{"formula": "CoBO3", "sg": "C2221", "xc": "r2SCAN+U", "formation energy [eV/atom]": -1.78}
{"formula": "Ag7Cl11Hg2", "sg": "C2/m", "xc": "DFT-r2SCAN", "formation energy [eV/atom]": -0.67}
{"formula": "YbNi2H7", "sg": "C2/m", "xc": "DFT-r2SCAN", "formation energy [eV/atom]": -0.22}
{"formula": "2H-CuAlO2", "sg": "P63/mmc", "xc": "DFT-r2SCAN", "formation energy [eV/atom]": -2.29}
{"formula": "CoIrNi5", "sg": "Cm", "xc": "DFT-r2SCAN", "formation energy [eV/atom]": 0.00}
{"formula": "Cr2F5O", "sg": "Fdd2", "xc": "r2SCAN+rVV10", "formation energy [eV/atom]": -2.77}
{"formula": "Ce2Co3Si5", "sg": "Ibam", "xc": "DFT-r2SCAN", "formation energy [eV/atom]": -0.70}
{"formula": "KO8S2Sc", "sg": "P-3", "xc": "DFT-r2SCAN", "formation energy [eV/atom]": -2.21}
{"formula": "LiPd2Sb2Ti", "sg": "I-42d", "xc": "DFT-PBE", "formation energy [eV/atom]": -0.62}
{"formula": "Be4NaP4Sc", "sg": "P-3m1", "xc": "DFT-r2SCAN", "formation energy [eV/atom]": -0.71}
{"formula": "Lu2HfRe5Al", "sg": "R-3m", "xc": "DFT-r2SCAN", "formation energy [eV/atom]": -0.41}
{"formula": "La2MgTm", "sg": "Fm-3m", "xc": "DFT-PBE", "formation energy [eV/atom]": 0.00}
{"formula": "AgHgO2Rb", "sg": "C2/c", "case": "NM calculation", "xc": "r2SCAN+rVV10", "formation energy [eV/atom]": -0.77}
{"formula": "Br10S2Sr7", "sg": "Pm", "xc": "DFT-r2SCAN", "formation energy [eV/atom]": -2.34}
{"formula": "AlFe5SiV", "sg": "P4/nmm", "xc": "DFT-PBE", "formation energy [eV/atom]": -0.36}
{"formula": "FeO2Rb", "sg": "Pnma", "xc": "DFT-PBE", "formation energy [eV/atom]": -1.50}